Computed values

formula; symmetry; method; ρ_calc [g/cm3]; cohesion energy [eV/atom]; DOS at EF [per eV per atom]
Hf3Cu4Sn4; I-42m; DFT-r2SCAN; 9.20; 4.58; 0.037